Calculated properties

FeO8PtSr4 (Cmmm)
functional: PBEsol
V/N: 13.3 Å³ per atom

GeSbTe3 (R-3)
functional: HSE06+D3
V/N: 32.7 Å³ per atom

Cd4Ni3 (I4/mmm)
functional: PBEsol
V/N: 15.3 Å³ per atom

Ti2AlO5 (Cmcm)
functional: r2SCAN+D3(BJ)
V/N: 10.7 Å³ per atom

YBiS (P4/nmm)
functional: SG4
V/N: 24.6 Å³ per atom

AlSY3 (R-3m)
functional: SevenNet-0 (machine-learned potential)
V/N: 28.0 Å³ per atom

CaPtZn2 (R3m)
functional: PBEsol
V/N: 20.2 Å³ per atom

BaBrPSr (R3m)
functional: PET-OMat-S+D3(BJ) (machine-learned potential)
V/N: 33.8 Å³ per atom